DFT results

crystal & symmetry & case & theory & remark & ΔE_sub [eV] \\
\hline
CdZn5Te6 & P-4m2 & Ga substituting for Zn (site 3 of 3), 1 in 10 & PET-OMAD-S (machine-learned potential) & - & 0.7 \\
Sr2HfTiO6 & C2/m, no. 12 & Sn substituting for Ti, on 1 of 4 sublattice sites & HSE & - & 4.9 \\
La2AsSb & R-3m, no. 166 & Sn substituting for Sb, on 1 of 7 sublattice sites & MACE-MPA-0 (machine-learned potential) & - & 1.5 \\
Pb5CdSe3Te3 & P1, no. 1 & Sb substituting for Te (next to 1 Cd and 5 Pb), on 1 of 6 sublattice sites & PET-OMAD-S (machine-learned potential) & - & 1.1 \\
V7Al & R-3m, no. 166 & Tl substituting for Al, on 1 of 4 sublattice sites & LDA & doubtful: it includes the strain energy of another functional's geometry & 1.6 \\
germanium-III & - & substitutional Cd (site 1 of 2), on 1 of 48 sublattice sites & PET-MAD-S 1.6 (machine-learned potential) & - & 1.0 \\
YSI & - & Br substituting for S in a sheet, 1 in 12 & GGA-PBEsol & - & 1.3 \\
InGa5P3As3 & Pmm2, no. 25 & Si substituting for As (site 1 of 2), on 1 of 6 sublattice sites & r²SCAN+D3(BJ)-ATM & - & 1.7 \\
Ga7As3Sb4 & Cm, no. 8 & Si substituting for Ga (site 5 of 7), on 1 of 21 sublattice sites & BEEF-vdW & doubtful & 1.0 \\
GaAl5N5P & R3, no. 146 & B substituting for Al (site 1 of 3), on 1 of 10 sublattice sites & LDA & doubtful: it includes the strain energy of another functional's geometry & 1.6 \\
InGa3P2As2 & P-4m2, no. 115 & N substituting for P, on 1 of 8 sublattice sites & HSE & - & 1.7 \\
NbMo2Se4Te2 & - & Cr substituting for Mo (next to 6 Se) in a sheet, on 1 of 6 sublattice sites & LDA & doubtful: it includes the strain energy of another functional's geometry & 0.7 \\
Y4AsSe3 & Pm-3m, no. 221 & Cl substituting for Se, on 1 of 12 sublattice sites & HSE & - & 1.6 \\
Ti6RhCu & Fmmm, no. 69 & Ag substituting for Cu, on 1 of 4 sublattice sites & optB88-vdW & doubtful: it includes the strain energy of another functional's geometry & 0.4 \\
La8PtAs3Te4 & R-3m, no. 166 & Br substituting for Te (site 1 of 2), on 1 of 8 sublattice sites & HSE & - & 0.4 \\
M'-YTaO4 & P2/c & Bi substituting for Ta, 1 in 4 & TM & doubtful: it includes the strain energy of another functional's geometry & 7.3 \\
GeSi3 & Pm, no. 6 & Sb substituting for Ge (next to 3 Ge and 1 Si), on 1 of 8 sublattice sites & r²SCAN & - & 1.0 \\
Pd3AgSe6 & R3, no. 146 & Te substituting for Se (site 1 of 2), on 1 of 24 sublattice sites & GGA-PBEsol & - & 0.0 \\
Cu3AsS4 & P-43m, no. 215 & Li substituting for As, on 1 of 8 sublattice sites & r²SCAN+SOC & - & -1.1 \\
NaLi2AsO4 & Pmn21, no. 31 & P substituting for O (site 2 of 3), on 1 of 16 sublattice sites & r²SCAN+D3(BJ) & doubtful: it includes the strain energy of another functional's geometry & 5.6 \\
D88 pentatitanium trisilicide & - & Zn substituting for Si, on 1 of 18 sublattice sites & r²SCAN & - & 1.9 \\
MgCdZn2O4 & Cmmm & F substituting for O (next to 2 Cd, 2 Mg and 2 Zn), 1 in 16 & AM05 & doubtful: it includes the strain energy of another functional's geometry & -0.1 \\
SrCuGa2Al & I-4m2, no. 119 & Cd substituting for Ga, on 1 of 10 sublattice sites & r²SCAN & - & 0.7 \\
NbPd3Zn2 & P4/mmm & Ta substituting for Nb, 1 in 4 & LDA & doubtful: it includes the strain energy of another functional's geometry & 0.0 \\